Simulation summary

Q: What does SOGGA give for W$_{8}$Nb$_{2}$Ta [C2/m]?
A: The density of states N(E) averaged over approximately E$_{F}$ ± 0.4 eV is 0.438 states/eV per atom.

Q: What does LDA give for Sn$_{4}$PbSe$_{5}$ (100) [C2/m] (18.3 Å thick film) (remark: doubtful: it includes the strain energy of another functional's geometry)?
A: The surface energy is 0.51 J m-2.

Task: estimate the r²SCAN result for CoFe$_{2}$Mn$_{2}$ (11-20) [R3m] (3.6 Å thick film) (remark: doubtful).
Answer: surface energy 0.85 J m-2

Q: What does HISS give for SmSF (100) [P4/nmm] (3.9 Å thick film)?
A: The E$_{vac}$ − E$_{VBM}$ is 7.37 eV.